First-principles data

When monoclinic Sr3La2N4 (space group C2/m) is calculated with r2SCAN meta-GGA, the elastic constant C44 is 32.5 GPa, the elastic constant C55 is 26.1 GPa, the elastic constant C66 is 26.6 GPa, the elastic constant C15 is 5.2 GPa, the elastic constant C25 is 15.0 GPa and the elastic constant C35 is 22.4 GPa.
We ran r2SCAN shifted to the HSE06 gap on TlCeF5 (space group Immm) and found that its long-wavelength limit of the optical refractive index n∞ is 1.57, its electronic dielectric constant is 2.46, its refractive index at 589 nm is 1.60, its Δn(λ → ∞) is 0.129, its birefringence Δn at 589 nm is 0.157 and its Abbe value is 19.